{"compound": "BaNb2O6", "space_group": "P4/mmm", "method": "PBEsol", "heat of formation [eV/atom]": -2.94}